crystal & symmetry & system & functional & result \\
\hline
ordered AuBr₀.₅I₀.₅ & - & nanosheet & HSE06 & calculated maximum bandgap in the neighbourhood of the Fermi energy 2.688 eV; calculated gap between the highest occupied and lowest unoccupied levels 2.688 eV \\
La₃ScO₆ & No. 38 & (0 1 0) facet, film 18.7 angstroms in thickness & PBEsol & γ_surf 1.46 J m⁻² \\